DFT results

With r2SCAN0, we obtain for SrAlGaB2O7 (R3) (+3% biaxial strain in the (0001) plane) an atomic volume of 14.6 Å³ per atom.
Calculations on LiVTe$_2$ (P6$_3$/mmc, #194) (-1% equibiaxial strain in (0001)) with LDA yield an atomic volume of 19.9 Å³ per atom.